Simulation summary

When wurtzite beryllium sulfide (under 1.5 GPa pressure) is calculated with SCAN+rVV10, the computed minimum vertical band gap is 5.635 eV.
We ran SevenNet-l3i5 (machine-learned potential) on SnB2TiS6 (space group R-3) and found that its ΔH_f is -0.58 eV per atom.
When Ni2VHfGe4 (space group P4mm) (at the lattice parameters of HfTiNi2Ge4) is calculated with PBEsol+DMFT, the largest paramagnetic-state d-shell local moment at long times is 0.640 μB, the largest equal-time local magnetic moment of any d shell is 2.033 μB and the quasiparticle mass enhancement factor m*/m_b is 1.405.
When K2RbI3 (space group P-3m1) is calculated with optB88-vdW, the average electron effective mass is 0.32 m₀.
We ran r2SCAN on Cr3Si-type PtTi3 (remark: without LO-TO splitting) and found that its maximum zone-center phonon frequency (no LO-TO splitting) is 308 cm⁻¹.
When RbCsTe2 (space group Pmc21) (biaxially strained by -2% in the (001) plane) is calculated with HSE06 (remark: without LO-TO splitting), the maximum zone-center phonon frequency (no LO-TO splitting) is 179 cm⁻¹.
We ran HSE06 on Al2Fe2La2C (space group C2/m) and found that its bulk modulus is 74 GPa.
We ran HSE06 on La2CaTe3 (space group P-3m1) (+1.8% [0001]/[1-100] shear strain) and found that its mean density of states in a window of roughly ±0.2 eV centred on E_F is 0.332 states/eV per atom, its strain energy is 1.399 meV/atom and its shear stress σ_s is 0.752 GPa.
We ran HSE06 on Ca3Zn3S5Se (space group P3m1) and found that its computed E_g is 2.71 eV.
We ran rVV10 on LaCa2C2 (space group R-3m) (at the lattice parameters of Ca2LaN2) (remark: without LO-TO splitting) and found that its maximum zone-center phonon frequency (no LO-TO splitting) is 407 cm⁻¹.
When NbW (space group P42/mmc) (at the lattice parameters of WMo) is calculated with r2SCAN, the phonon-induced electrical resistivity parallel to the basal plane at 300 K is 41.33 micro-ohm cm, the e-ph resistivity at 300 K (I ∥ c) is 50.76 micro-ohm cm, the electron-phonon coupling strength λ is 0.583 and the electron mean free path (EMFP) at 300 K is 2.975 nm.
When SnCuPdLu (space group F-43m) is calculated with PBEsol (remark: without LO-TO splitting), the maximum zone-center phonon frequency (no LO-TO splitting) is 143 cm⁻¹.